Within PET-OMat-S (machine-learned potential), tetragonal Ba3Hf2O7 (I4/mmm, no. 139) ((100) in-plane biaxial strain of -1.5%) is found to have an E_strained − E_unstrained of 6.289 meV/atom and an average in-plane stress (tensile positive) of -4.337 GPa.
rhombohedral Cl6CsSb (R-3, no. 148) ((0001) in-plane biaxial strain of -1.2%) was studied in r2SCAN, where its E_strained − E_unstrained equals 0.603 meV/atom and its average in-plane stress (tensile positive) equals -0.276 GPa.
Within AM05, eta-AuSn4 (Ccce) (-1.6% biaxial strain in the (010) plane) (remark: doubtful) is found to have an E_strained − E_unstrained of 3.601 meV/atom.
wurtzite BeTe (P63mc, no. 186) ((0001) in-plane biaxial strain of +2.4%) was studied in PBEsol, where its E_strained − E_unstrained equals 10.49 meV/atom and its average in-plane stress (tensile positive) equals 3.220 GPa.
tetragonal RhTa5 (P4/mmm, no. 123) ((001) in-plane biaxial strain of -2%) was studied in r2SCAN (remark: doubtful), where its E_strained − E_unstrained equals 13.18 meV/atom.
ZrSn3S7Se (P3m1) (+3.38% shear strain between [11-20] and [1-100]) was studied in r2SCAN+D3(BJ), where its E_strained − E_unstrained equals 4.201 meV/atom and its shear stress equals 1.708 GPa.
cubic RhScZn4 (F-43m, no. 216) (ε_[001] = +2.4%, uniaxial) was studied in BLYP, where its E_strained − E_unstrained equals 5.165 meV/atom and its stress along the uniaxial loading direction (positive for tension) equals 3.962 GPa.
rhombohedral S2Sn (R-3m, no. 166) ((0001) in-plane biaxial strain of -0.8%) was studied in rVV10, where its E_strained − E_unstrained equals 1.284 meV/atom and its average in-plane stress (tensile positive) equals -1.103 GPa.